Calculated properties

Task: estimate the LDA (VWN) result for CaAt2 in P-3m1 (+1% biaxial strain in the (0001) plane).
Answer: hole mass (harmonic mean over directions) 0.562 m_e

Task: estimate the r2SCAN meta-GGA result for Ca2AlGaSn2H2 in P3m1.
Answer: hole mass (harmonic mean over directions) 0.131 m_e